Ba2HfZrP4 (P2/m, monoclinic) was studied in hybrid DFT (HSE06), where its calculated bandgap equals 0.00 eV.

Within DD-RSH-CAM, In2Se5 (I4/m, tetragonal) is found to have a calculated bandgap of 2.15 eV.

Within r²SCAN+D3(BJ)-ATM, Zr2TiTe2 (Cmcm, orthorhombic) is found to have a calculated bandgap of 0.00 eV.

Pt2AgCu5 (I4/mmm, tetragonal) was studied in hybrid DFT (HSE06), where its calculated bandgap equals 0.00 eV.